Simulation summary

- amorphous In-Ga-Zn-O (In:Ga:Zn = 1:3:6), O atom (of those within 4 Å) whose 1s level changes most at an O vacancy holding one H (charge -1; with two electrons trapped on metals): r²SCAN (remark: such values missed their lab check; a learned potential made the glass; some sites may ionize in a larger cell; some sites aren't minima in HSE06; some sites include a lasting rearrangement of the glass; most sites are probably less stable than at charge +1) mean abs(C_Q) of ¹⁷O over 31 sites 3.44 MHz, 31-site minimum of the magnitude of C_Q = eQV_zz/h for O-17 1.07 MHz, maximum absolute nuclear quadrupole coupling constant C_Q of oxygen-17 among 31 sites 5.80 MHz, spread (1 s.d.) in the absolute value of the nuclear quadrupole coupling constant C_Q of ¹⁷O among 31 sites 1.44 MHz, unsigned ¹⁷O QCC (C_Q), avg. of the 4 O(2 Ga, 1 Zn) sites 4.55 MHz, unsigned ¹⁷O QCC (C_Q), avg. of the 6 O(1 Ga, 2 Zn) sites 4.70 MHz
- amorphous-phase Ga2O3, hydroxyl's O at an O vacancy holding two H (charge +2): LAK on r2SCAN geometries (remark: such values missed their lab check; a learned potential made the glass) mean abs(C_Q) of ¹⁷O over 8 sites 5.97 MHz, 8-site minimum of the magnitude of C_Q = eQV_zz/h for O-17 4.58 MHz, maximum absolute nuclear quadrupole coupling constant C_Q of oxygen-17 among 8 sites 7.72 MHz, spread (1 s.d.) in the absolute value of the nuclear quadrupole coupling constant C_Q of ¹⁷O among 8 sites 1.18 MHz
- amorphous In-Zn mixed oxide with a molar In-to-Zn ratio of 1:2, hydroxyl's O at interstitial H (charge +1): LAK on r2SCAN geometries (remark: such values missed their lab check; a learned potential made the glass; some sites aren't minima in HSE06; some sites include a lasting rearrangement of the glass) unsigned ¹⁷O QCC (C_Q), avg. of the 9 O(1 In, 2 Zn) sites 5.66 MHz, ⟨abs(C_Q)⟩ of ¹⁷O over 6 sites bonded to 3 Zn 4.51 MHz
- amorphous In-Ga mixed oxide with a molar In-to-Ga ratio of 1:2, hydroxyl's O at interstitial H (charge -1; with two electrons trapped on metals): HSE06 on r2SCAN geometries (remark: such values missed their lab check; a learned potential made the glass; some sites may ionize in a larger cell; some sites aren't minima in HSE06; most sites include a lasting rearrangement of the glass; most sites are probably less stable than at charge +1) unsigned ¹⁷O QCC (C_Q), avg. of the 4 O(2 In, 1 Ga) sites 5.05 MHz, unsigned ¹⁷O QCC (C_Q), avg. of the 11 O(1 In, 1 Ga) sites 6.28 MHz, unsigned ¹⁷O QCC (C_Q), avg. of the 7 O(1 In, 2 Ga) sites 4.47 MHz
- amorphous Ga-Zn mixed oxide with a molar Ga-to-Zn ratio of 5:1, O atom (of those within 4 Å) whose 1s level changes most at interstitial H (charge -1): r²SCAN (remark: such values missed their lab check; a learned potential made the glass; some sites include a lasting rearrangement of the glass; most sites probably have a lower form) mean abs(C_Q) of ¹⁷O over 32 sites 4.86 MHz, 32-site minimum of the magnitude of C_Q = eQV_zz/h for O-17 2.51 MHz, maximum absolute nuclear quadrupole coupling constant C_Q of oxygen-17 among 32 sites 6.38 MHz, spread (1 s.d.) in the absolute value of the nuclear quadrupole coupling constant C_Q of ¹⁷O among 32 sites 1.12 MHz, unsigned ¹⁷O QCC (C_Q), avg. of the 8 O(2 Ga, 1 Zn) sites 5.21 MHz, ⟨abs(C_Q)⟩ of ¹⁷O over 18 sites bonded to 3 Ga 5.15 MHz